Relaxed structures from a DFT study of H2O adsorbed on Hf/N-terminated HfN(100)

They can include metastable forms and reference structures, such as a clean host or a free molecule. Learned potentials proposed many of the starting structures, and made any amorphous part.

A slab (H2Hf40N40O), relaxed in rev-vdW-DF2 with the first 40 atoms held:
83
Lattice="10.1277 0 0 0 10.1277 0 0 0 22.5" pbc="T T F"
N 0.01 0 6
Hf 5.074 0 6
N 3.048 1.013 6
Hf 8.112 1.013 6
Hf 1.023 2.026 6
N 6.087 2.026 6
Hf 4.061 3.038 6
N 9.125 3.038 6
N 2.035 4.051 6
Hf 7.099 4.051 6
Hf 0.01 5.064 6
N 5.074 5.064 6
Hf 3.048 6.077 6
N 8.112 6.077 6
N 1.023 7.089 6
Hf 6.087 7.089 6
N 4.061 8.102 6
Hf 9.125 8.102 6
Hf 2.035 9.115 6
N 7.099 9.115 6
Hf 0.01 0 8.265
N 5.074 0 8.265
Hf 3.048 1.013 8.265
N 8.112 1.013 8.265
N 1.023 2.026 8.265
Hf 6.087 2.026 8.265
N 4.061 3.038 8.265
Hf 9.125 3.038 8.265
Hf 2.035 4.051 8.265
N 7.099 4.051 8.265
N 0.01 5.064 8.265
Hf 5.074 5.064 8.265
N 3.048 6.077 8.265
Hf 8.112 6.077 8.265
Hf 1.023 7.089 8.265
N 6.087 7.089 8.265
Hf 4.061 8.102 8.265
N 9.125 8.102 8.265
N 2.035 9.115 8.265
Hf 7.099 9.115 8.265
Hf 5.072 0 10.529
Hf 8.113 1.014 10.528
Hf 1.026 2.025 10.529
Hf 4.066 3.049 10.536
Hf 7.088 4.056 10.534
Hf 0.011 5.064 10.53
N 5.074 5.064 10.544
Hf 3.059 6.071 10.536
Hf 6.08 7.078 10.533
Hf 9.125 8.103 10.529
Hf 2.034 9.114 10.529
N 0.01 0 10.554
N 3.051 1.017 10.56
N 6.087 2.025 10.554
N 9.122 3.041 10.554
N 2.034 4.051 10.554
N 8.113 6.077 10.552
N 1.027 7.087 10.56
N 4.061 8.102 10.554
N 7.097 9.112 10.554
Hf 0.011 0.001 12.712
Hf 3.047 1.012 12.721
Hf 6.088 2.019 12.713
Hf 9.125 3.038 12.71
Hf 2.03 4.048 12.718
Hf 8.114 6.076 12.709
Hf 1.022 7.09 12.72
Hf 4.06 8.11 12.714
Hf 7.1 9.114 12.71
N 5.075 -0.001 12.847
N 8.113 1.012 12.848
N 1.019 2.024 12.846
N 7.106 4.049 12.846
N 0.006 5.063 12.847
Hf 5.078 5.066 12.771
N 6.09 7.096 12.843
N 2.034 9.116 12.849
N 4.06 3.036 12.85
N 3.045 6.079 12.851
N 9.124 8.102 12.85
O 4.886 5.021 15.128
H 4.616 4.111 15.379
H 4.117 5.588 15.355

A slab (H2Hf40N40O), relaxed in rev-vdW-DF2 with the first 40 atoms held:
83
Lattice="10.1277 0 0 0 10.1277 0 0 0 22.5" pbc="T T F"
N 0.01 0 6
Hf 5.074 0 6
N 3.048 1.013 6
Hf 8.112 1.013 6
Hf 1.023 2.026 6
N 6.087 2.026 6
Hf 4.061 3.038 6
N 9.125 3.038 6
N 2.035 4.051 6
Hf 7.099 4.051 6
Hf 0.01 5.064 6
N 5.074 5.064 6
Hf 3.048 6.077 6
N 8.112 6.077 6
N 1.023 7.089 6
Hf 6.087 7.089 6
N 4.061 8.102 6
Hf 9.125 8.102 6
Hf 2.035 9.115 6
N 7.099 9.115 6
Hf 0.01 0 8.265
N 5.074 0 8.265
Hf 3.048 1.013 8.265
N 8.112 1.013 8.265
N 1.023 2.026 8.265
Hf 6.087 2.026 8.265
N 4.061 3.038 8.265
Hf 9.125 3.038 8.265
Hf 2.035 4.051 8.265
N 7.099 4.051 8.265
N 0.01 5.064 8.265
Hf 5.074 5.064 8.265
N 3.048 6.077 8.265
Hf 8.112 6.077 8.265
Hf 1.023 7.089 8.265
N 6.087 7.089 8.265
Hf 4.061 8.102 8.265
N 9.125 8.102 8.265
N 2.035 9.115 8.265
Hf 7.099 9.115 8.265
Hf 5.073 0.001 10.528
Hf 8.11 1.011 10.528
Hf 1.021 2.025 10.529
Hf 4.062 3.039 10.528
Hf 7.102 4.05 10.529
Hf 0.014 5.074 10.535
Hf 3.036 6.082 10.533
N 1.023 7.089 10.544
Hf 6.088 7.09 10.529
Hf 9.135 8.096 10.535
Hf 2.029 9.104 10.534
N 0.009 0 10.555
N 3.045 1.01 10.554
N 6.087 2.026 10.554
N 9.127 3.042 10.562
N 2.036 4.051 10.554
N 5.071 5.066 10.554
N 8.111 6.076 10.554
N 4.061 8.102 10.551
N 7.103 9.112 10.562
Hf 0.008 0.007 12.715
Hf 3.048 1.012 12.71
Hf 6.086 2.026 12.712
Hf 9.123 3.037 12.722
Hf 2.037 4.045 12.713
Hf 5.073 5.063 12.71
Hf 8.105 6.074 12.718
Hf 4.062 8.101 12.708
Hf 7.098 9.115 12.721
N 8.11 1.014 12.848
N 1.023 2.025 12.847
N 4.061 3.037 12.849
N 7.096 4.049 12.846
N 0.009 5.06 12.85
N 3.054 6.074 12.846
Hf 1.026 7.091 12.77
N 6.083 7.089 12.846
N 9.121 8.104 12.848
N 2.038 9.12 12.846
N 5.073 0 12.85
O 0.824 7.022 15.122
H 0.53 6.113 15.352
H 0.069 7.603 15.361
